Computed values

Calculations on FeAg$_{3}$ (space group Pm$\bar{3}$m) with PET-OMat-S (machine-learned potential) (remark: not the ground state; without LO-TO splitting) yield a highest-frequency Γ mode without LO–TO splitting of 175 1/cm.
With GGA-PBEsol, we obtain for ordered CaCl$_{1.5}$Br$_{0.5}$ (space group P$\bar{6}$m2) (remark: without LO-TO splitting) a highest-frequency Γ mode without LO–TO splitting of 294 1/cm.
With r2SCAN meta-GGA, we obtain for RbCdSb (space group P4/nmm) (remark: without LO-TO splitting) a highest-frequency Γ mode without LO–TO splitting of 138 1/cm.
With RPBE, we obtain for ordered InP$_{0.5}$Sb$_{0.5}$ (space group P3m1) (remark: without LO-TO splitting) a highest-frequency Γ mode without LO–TO splitting of 275 1/cm.
Calculations on rutile SnO2 (space group P42/mnm) (+1.6% uniaxial strain along [001]) with rigid-ion Morse (force field) (remark: without LO-TO splitting) yield a highest-frequency Γ mode without LO–TO splitting of 854 1/cm. In the lab, unstrained SnO2 (rutile, P42/mnm) shows a highest zone-centre phonon of 777 cm⁻¹ (single crystal, B2g mode).
Calculations on ordered In$_{0.75}$Ga$_{0.25}$Se (space group Cm) with PET-OMat-S+D3(BJ) (machine-learned potential) (remark: without LO-TO splitting) yield a highest-frequency Γ mode without LO–TO splitting of 250 1/cm.
Calculations on ZrCrN$_{2}$ (space group P$\bar{3}$m1) with GGA-PBE (remark: not the ground state; without LO-TO splitting) yield a highest-frequency Γ mode without LO–TO splitting of 551 1/cm.
Calculations on Mo$_{2}$Co$_{3}$Pd$_{3}$ (space group Pmmm) with MACE-MPA-0 (machine-learned potential) (remark: without LO-TO splitting) yield a highest-frequency Γ mode without LO–TO splitting of 223 1/cm.
Calculations on Sn$_{2}$GeSiO$_{8}$ (space group Cmmm) (+1.2% uniaxial strain along [001]) with GGA-PBEsol (remark: without LO-TO splitting) yield a highest-frequency Γ mode without LO–TO splitting of 798 1/cm.
With PET-OMat-S+D3(BJ) (machine-learned potential), we obtain for a sheet of ScSbSe$_{2}$Te (remark: without LO-TO splitting) a highest-frequency Γ mode without LO–TO splitting of 259 1/cm.
Calculations on Zn$_{2}$SeO (space group P3m1) with MACE-MPA-0 (machine-learned potential) (remark: without LO-TO splitting) yield a highest-frequency Γ mode without LO–TO splitting of 489 1/cm.
With GGA-PBE, we obtain for In$_{2}$GaP$_{3}$ (space group I$\bar{4}$m2) (remark: without LO-TO splitting) a highest-frequency Γ mode without LO–TO splitting of 331 1/cm.
Calculations on ordered W0.5Mo0.5P1.5As0.5 (space group No. 8) with PET-MAD-S 1.6 (machine-learned potential) (remark: without LO-TO splitting) yield a highest-frequency Γ mode without LO–TO splitting of 452 1/cm.
Calculations on rock-salt CaTe with GGA-PBEsol (remark: without LO-TO splitting) yield a highest-frequency Γ mode without LO–TO splitting of 162 1/cm.
With PET-MAD-S 1.6 (machine-learned potential), we obtain for YInN2 (space group P4/mmm) (remark: without LO-TO splitting) a highest-frequency Γ mode without LO–TO splitting of 462 1/cm.
Calculations on Ta$_{3}$Co$_{8}$Al (space group C2/m) with PET-OMat-S (machine-learned potential) (remark: without LO-TO splitting) yield a highest-frequency Γ mode without LO–TO splitting of 418 1/cm.